| Formula | Space group | Case | Method | Remark | Result |
|---|---|---|---|---|---|
| orthorhombic HfSi2 (hafnium disilicide) | Cmcm | suspended (110)-oriented film, 1.89 nm in thickness,, 32 atomic layers, both faces Si-terminated and cut 0.38 Å above the next Si layer | DFT (r2SCAN) | this method missed its lab check on elements' work functions | WF 4.93 eV |
| interstitial B at the Σ11 (113)[1-10] symmetric tilt grain boundary in fluorite NiSi2 | - | one solute atom per 0.72 nm² | DFT-PBEsol | not checked against measurements; may depend strongly on the coverage; the cut leaves faces that lie above the crystal's plain ones | change in Griffith work of interfacial separation per solute atom (Rice-Wang, negative if embrittling), solute at the energetically preferred site on either fracture surface 0.27 eV |
| Si(110) terminated with 1 ML H (one per top Si atom) and loaded with 1.6 HF/nm² | - | reaction HF(g) → HF(surface, split or whole), 1.25 nm² cell | r2SCAN+rVV10 | this method missed its lab check on metals; a rebuilt layer, which a real surface needn't reach | mean ΔE_rxn from 0.8 nm⁻² up to this coverage -1.46 eV |
| the aqueous cleavage of the Ti-O bond of Ti(OH)2F-OTi(OH)3 (a cluster model of TiO2) by HF | - | 3 further explicit waters, etchant at 1 mol/L, a path on which the metal first binds the new group | LC-ωPBE-D3(BJ)/SMD//B3LYP-D4 | this method missed its lab check; the metal has fewer neighbors than in many solids, so may react far more easily than its film; the metal may hold too few waters; ωB97M-V's barriers on metals are below measured ones; forms with a further bridge, which can be much lower, were left out | lg(k/s⁻¹) per bond from Eyring theory at 25 °C and c(etchant) = 1 mol/L 5.7 |
| orthorhombic TiSi (titanium monosilicide) | Pnma | vacancy-mediated migration of platinum, on Si's site, paired with a vacancy of Si, axes b < c < a | DFT (r2SCAN) | not checked against measurements; an upper bound; activation energies built on it missed their lab check | migration energy along [010] 3.22 eV; upper bound on the migration barrier for three-dimensional diffusion 3.27 eV; highest transition-state energy among the impurity hops, referenced to the ground-state impurity–vacancy complex 0.75 eV |
| Hf(NH3)Br3* dissociation into HfBr3* and NH3* on the Hf/N-terminated HfN(100) surface | - | - | rev-vdW-DF2 | this method missed its lab check | energy barrier for the surface reaction from the adsorbed initial state 0.75 eV |
| amorphous In-Ga-Zn-O (In:Ga:Zn = 2:1:2) | - | Ga atom (bonded to 4 O; 3.53 Å from the defect) at an O vacancy holding two H (charge +2; as one H on metal and a hydroxyl; the missing O was bonded to 3 In and 1 Zn; nearest metals Zn at 1.9 Å, In at 2.1 Å, In at 2.2 Å, Ga at 3.7 Å and In at 3.8 Å) | LAK on r2SCAN geometries | such values missed their lab check; a learned potential made the glass; the sign means little, as η is near 1 | ⁷¹Ga quadrupole coupling C_Q (eQV_zz/h) -15.8 MHz |
| a regular Si-O bond near the interface of HfO2/SiO2 on Si(110) | - | 1.0 Å into the amorphous SiO2 from interface 1, the upper (110) face of Si against SiO2, total charge 0, reaction: among the atoms of Si-O + HF, a step that breaks O-H and F-H and forms O-H, Si-F, O-Hf and Si-F | r2SCAN+rVV10 | one path at one site in one model; a more direct path may be much lower; not checked against measurements | activation barrier in the forward direction 0.88 eV; backward barrier 0.44 eV |
| monoclinic hafnium dioxide | - | silicon on the hafnium site neighboring scandium on the hafnium site, in its lowest form at each charge | hybrid DFT (HSE06) | the supercell may bias an open shell's anisotropy; not checked against measurements | lowest eigenvalue of the elastic dipole tensor in charge state -2, with the Fermi level at the VBM (positive for lattice expansion) -0.8 eV; intermediate principal value of the elastic dipole tensor (positive = expansive) for charge state -2, Fermi level at the VBM 3.0 eV; highest elastic dipole principal value for the defect with charge -2, Fermi level at the top of the valence band (expansion positive) 12.0 eV |
| CN adsorbed on the Ni/Si termination of NiSi(111) | - | - | rev-vdW-DF2 | - | sum of net atomic Bader charges over the adsorbate -2.00 e; work function change upon adsorption at one adsorbate per 1.16 nm² 0.02 eV; harmonic ν_max of the adsorbate 1251 cm⁻¹ |
| bare α-Al2O3(0001) | - | reaction AlCl3(N2H4)2* + 3 H* (on O) → Al vacancy holding 3 H + AlCl3(N2H4)2(g) at a top Al atom (originally bonded to 3 O), 1.37 nm² cell | rev-vdW-DF2//r2SCAN+rVV10 | not checked against measurements; a state may be metastable | E_des of the etch product 3.71 eV |
| 4H-silicon carbide | P63mc | carbon vacancy neighboring vanadium on the silicon site, on the hexagonal site of C and the hexagonal site of Si, net spin 0 μB at charge -1 and 1 μB at charge -2, in a metastable form at charge -2 | HISS + one-dimensional multiphonon theory with HSE06 coupling | from an extrapolated curve; such values missed their lab check badly, and real capture can be far faster | direct multiphonon electron capture cross-section at 300 K, charge state -1 2.4e-17 cm² |